Computed values

We ran PBEsol on wurtzite Al0.75Sc0.25N with Mg on 2.08% of the cation sites and Zr on 2.08% of the cation sites (stress-free, one quasi-random Al34Sc12ZrMgN48 cell, single domain) (remark: not checked against measurements) and found that its C11 is 303 GPa, its C12 is 144 GPa, its C13 is 128 GPa, its C33 is 217 GPa and its C44 is 96 GPa. We ran r2SCAN+rVV10//rev-vdW-DF2 on the surface reaction (CH3)3CNH2_ads → (CH3)3CNH_ads + H_ads on tetragonal MoSi2(110) terminated by both Mo and Si atoms (remark: not checked against measurements) and found that its reaction energy for separately adsorbed reactants and products is 0.18 eV. We ran r2SCAN on S at the O position in monoclinic zirconium dioxide (charge 0, on the O site with 3 Zr at 2.05 to 2.16 Å, atom: O with 3 Zr at 2.04 to 2.28 Å, 2.8 Å from the defect) and found that its ground-state partial charge on oxygen from Bader analysis is -1.30 e and its Bader charge difference Δq of O (defective minus pristine crystal) is 0.00 e. We ran transition-state theory on optB88-vdW//r2SCAN+rVV10 on the reaction MoOCl4 → MoOCl3* + Cl* at a full inhibitor layer of acetic acid (bound by AcOH → C2H3O2* + ½ H2; 7.4 per nm²), less one molecule per cell, on bare W(110) (1.48 nm² cell, gas at 10 Pa) (remark: not checked against measurements; a product has no bond to the surface, and might desorb; each molecule is taken to wait as the bound ion; the inhibitors move aside, over an unknown barrier; the top may be a constrained point on the way into the layer; with estimated vibrations) and found that its log10 of the rate constant of the reverse reaction in s⁻¹ at 400 °C is 6.0. When gaseous Ru(CO)4(PH3)⁺ (doublet, cation of: tetracarbonyl(phosphine)ruthenium) is calculated with ωB97X-D3(BJ), the Hirshfeld partial charge on ruthenium is 0.24 e, the Hirshfeld fragment charge of each CO ligand is 0.11 e, the Hirshfeld charge of the phosphine ligand is 0.32 e, the Hirshfeld spin population on the Ru atom is 0.60, the spin population of each coordinated CO from Hirshfeld analysis is 0.08 and the Hirshfeld spin population (Nα − Nβ) of the phosphine moiety is 0.09. We ran r2SCAN+rVV10 on the reaction N-H* + Sn(NMe2)4 → N-Sn(NMe2)3* + HNMe2 (first ligand exchange) on β-Si3N4(0001) surface with 6.0 NH2/nm² and 6.0 NH/nm² (1.50 nm² surface cell) (remark: this method missed its lab check on barriers; a higher saddle may lie on the way; includes a rearrangement after desorption) and found that its overall barrier height, largest energy difference between any state and a later, higher one, counting desorption is 1.00 eV. We ran DD-r2SCAN on the As–F complex (As_N–F_N) in gallium nitride (GaN) (lowest-energy configuration for each charge state) (remark: not checked against measurements) and found that its relaxation volume in charge state +2 with the Fermi level at the valence band maximum is 22.8 Å3, its relaxation volume at charge +2, Fermi level at the bottom of the conduction band is 34.9 Å3, its rate of change of the formation energy with equibiaxial tensile strain in (001), charge +2, Fermi level at the top of the valence band is -538 meV/%, its strain sensitivity of the defect formation energy under [100] uniaxial tensile stress, signed minimum over orientations (q = +2, Fermi level at VBM) is -189 meV/% and its maximum strain derivative of the defect formation energy over orientations, uniaxial tension along [100], charge state +2, Fermi level at the VBM is -166 meV/%. When gaseous ZrF(OH) (name: fluoro(hydroxo)zirconium) is calculated with ωB97M-V//ωB97X-D3(BJ) (remark: a ground state's spin is unsure), the ground-state spin multiplicity (2S + 1) is 3. When Ir adatom on free-standing graphene with a H-passivated six-atom pore (one ring missing), one H on each of the 6 rim atoms (at its landing site) is calculated with r2SCAN+rVV10 (remark: this method missed its lab check), the atom-to-midplane distance of the sheet is 1.45 Å. When an ordered monolayer of the alcohol C4H10O (R-OH → RO* + H*, R = butyl, H* on a surface anion) on clean α-Al2O3(0001) surface (5.11 molecules/nm², 1 per cell) is calculated with BEEF-vdW on rev-vdW-DF2 geometries (remark: not checked against measurements), the ΔE_rxn per molecule (vs uncoated surface + gas, negative if favourable) is -1.78 eV. We ran ωB97M-V//ωB97X-D3(BJ) on the gas-phase abstraction Ru(Me-amd)2(CO)2 + H → Ru(CH3NC(CH2)NCH3)(Me-amd)(CO)2 + H2 (Me-amd: N,N'-dimethylacetamidinate) and found that its Eckart tunneling coefficient of the highest-lying transition state at 100 °C is 4.6, its Eckart tunneling coefficient of the highest-lying transition state at 200 °C is 2.5, its Eckart tunneling coefficient of the highest-lying transition state at 300 °C is 1.9 and its Eckart tunneling coefficient of the highest-lying transition state at 400 °C is 1.6. When the reaction GeH3* → GeH2* + H* (decomposition of an adsorbed fragment; the group's H moves to a surface Si atom that is three or more bonds from its site, and its Ge atom bonds to a surface Si atom that is two bonds from its site) at the two atoms of one dimer (Si-GeH3 and Ge-H) on (001)-(2×1) surface of Si, clean away from the reaction site (2.36 nm² surface cell) is calculated with r2SCAN+rVV10 (remark: a bare dimer is flat rather than buckled in some state; a structure isn't fully relaxed; other bonds change too; the saddle covers only part of the step), the ZPE correction to Ea is -0.11 eV. We ran PBEsol on rescaled r2SCAN geometries on an isolated [100] nanowire with a diameter of 0.8 nm, made of tetragonal copper dialuminide (CuAl2) (I4/mcm) (21 atoms/cell, cell formula Al14Cu7, 300 K, I ∥ wire axis) (remark: not checked against measurements) and found that its ballistic conductance G with a rigid -0.2 eV shift of the Fermi level is 4.01 G₀, its ballistic conductance G with a rigid -0.1 eV shift of the Fermi level is 4.06 G₀, its ballistic conductance G with a rigid +0.1 eV shift of the Fermi level is 5.69 G₀ and its ballistic conductance G with a rigid +0.2 eV shift of the Fermi level is 4.67 G₀. We ran binary-encounter-Bethe (BEB) theory on Hartree-Fock orbitals with an ωB97M-V threshold on gaseous Si(OMe)3(OAc) (name: (acetato)trimethoxysilane) (remark: not checked against measurements) and found that its 100 eV total electron ionisation (EI) cross-section is 21.1 Å², its 200 eV total electron ionisation (EI) cross-section is 17.7 Å², its 500 eV total electron ionisation (EI) cross-section is 10.9 Å² and its 1000 eV total electron ionisation (EI) cross-section is 6.70 Å². When the dissociative attachment process e + SiH(OH)3 → H + Si(OH)3⁻ in the gas phase is calculated with CCSD(T)//ωB97X-D3(BJ) (remark: not checked against measurements), the thermochemical threshold at 0 K is 2.79 eV. We ran r2SCAN+rVV10//rev-vdW-DF2 on the reaction SiC* → C* + Si* on Al/Ni-terminated NiAl(110) (remark: the same calculation in rev-vdW-DF2 missed its lab check) and found that its activation barrier relative to the adsorbed reactant is 0.76 eV.